crystal  space group  system  method  energy of substitution [eV]
rock-salt PbTe  No. 225  Zn-for-Pb substitution, sublattice concentration 1/16  MACE-MPA-0 (machine-learned potential)  0.59